Computed values

Br6HfLi2 (space group C2/m, monoclinic) by r²SCAN+rVV10 -> m*_DOS,e 3.03 m_e, minimum directional electron effective mass 1.45 m_e, largest principal value of the conduction-band effective mass tensor 2.66 m_e, energy of the next band above the CBM at the same k-point, relative to the CBM 0.28 eV, hole DOS mass 2.08 m_e, mh* along the lightest direction 1.14 m_e
Ga3GeSr (space group I4mm, tetragonal) by PBEsol -> ρ_calc 5.81 g/cm3, N(EF) 0.26 per eV per atom
Yb2OF2 (space group P-3m1) by a learned potential, on a structure that the potential relaxed and DFT didn't -> volume after relaxation with a machine-learning interatomic potential instead of DFT 14.08 A^3/atom, MLIP formation energy (MLIP-relaxed structure, no DFT relaxation) -3.620 eV per atom, ΔE_MLIP vs. competing phases (MLIP-relaxed, not DFT-relaxed) 43 meV per atom
BaCd3O4 (space group I-42m) by the Wannier-Mott model (on r²SCAN's masses and permittivity) -> exciton radius in the hydrogenic Wannier-Mott model 18.6 angstrom, exciton binding energy in the hydrogenic Wannier model 0.073 eV
GeIn2Sr3 (space group Cmcm, orthorhombic) by r²SCAN+rVV10 -> width of the hyperbolic energy window 0.53 eV, C* 1, L* colour parameter 74, CIELAB red–green component -1, color coordinate b* 0.00, smallest eigenvalue of the plasma frequency tensor 0.98 eV
Ac3B2La3N7 (space group Cm, monoclinic) by r²SCAN+rVV10 -> RMS Fermi velocity vF,rms 4.01 10⁵ m/s, lowest plasma frequency ωp along any direction 0.47 eV, ρλ product 105.9 10⁻¹⁶ Ω m², best-axis resistivity scaling figure of merit ρ0 × λ 42.5 10⁻¹⁶ Ω m², ρλ along the worst axis 731.5 10⁻¹⁶ Ω m², ωp,max/ωp,mid 2.8
RbNa(BH4)2 (space group R-3m) by r²SCAN+rVV10 -> formation enthalpy -0.41 eV per atom
ISiY2 (space group P6_3/mmc, hexagonal) by r2SCAN -> electrical resistivity of a square nanowire 8 nm wide at room temperature (r2SCAN) 39.0 uOhm cm
Au2CdPd (space group P4/mmm, tetragonal) by LDA -> formation enthalpy -0.29 eV per atom
InNbO6Pb2 (space group Imm2, orthorhombic) by HSE06 with spin-orbit coupling -> calculated band gap 3.69 eV
Rb3MoO3F3 (space group R3) by DD-r²SCANH with spin-orbit coupling -> calculated band gap 8.02 eV
LiRh3 (space group Imm2, orthorhombic) by r2SCAN -> net spin moment 0.00 μB/atom
TiPtAu2 (space group Pmmn) by r2SCAN -> net spin moment 0.00 μB/atom
ClO4SSb (space group P2_1/m, monoclinic) by r2SCAN -> cell volume per atom 17.3 A^3/atom
Cl4I2K2Te (space group I4/m, tetragonal) by HSE06 -> calculated minimum direct energy gap 2.85 eV
CaDyH6Re (space group F-43m, cubic) by HSE06 (remark: 4f levels left out) -> calculated band gap 3.04 eV
PPdS (space group Pbcn, orthorhombic) by r²SCAN, of the electrons alone, at long wavelengths -> refractive index (RI) 3.378, birefringence δ 1.128
AsPS3 (space group C2, monoclinic) by r²SCAN+D4 -> wavenumber of the lowest optical phonon at the Γ point 52 1/cm, highest Γ-point phonon frequency including LO–TO splitting 493 1/cm
Br6Pb4S (space group Imm2, orthorhombic) by r²SCAN+rVV10 -> cell volume per atom 30.5 A^3/atom
Al3AuY (space group I4mm, tetragonal) by r2SCAN -> cell volume per atom 19.4 A^3/atom
NaPZn (space group P6_3/mmc, hexagonal), temperature: 300 by Boltzmann equation in PET-MAD, on a structure that the potential relaxed and DFT didn't -> proportion of lattice thermal conductivity due to interband phonon tunnelling at room temperature (Boltzmann transport, machine-learned interatomic potential) 4 %, relative weight of the four-phonon channel in the scattering of phonons that carry heat, from MLIP-based Boltzmann transport at room temperature 25 %, MLIP-BTE mean free path Λ50 at 50% thermal conductivity accumulation at room temperature 9.8 nm
B4NbV (space group Immm, orthorhombic) by r2SCAN -> cell volume per atom 8.6 A^3/atom
Li5Ga4 (space group P-3m1) by r2SCAN -> electrical resistivity of a square nanowire 8 nm wide at room temperature (r2SCAN) 34.3 uOhm cm
CaCuICl2 (space group P-3m1) by r²SCAN+rVV10 -> m*_DOS,e 1.31 m_e, minimum directional electron effective mass 0.71 m_e, largest principal value of the conduction-band effective mass tensor 3.30 m_e, energy of the next band above the CBM at the same k-point, relative to the CBM 0.85 eV, hole DOS mass 3.77 m_e, mh* along the lightest direction 1.63 m_e